First-principles data

HSE predicts that a sheet of MnPtSe4 (C2/m) (1 layer) (remark: not the ground state) has a calculated bandgap of 0.3 eV.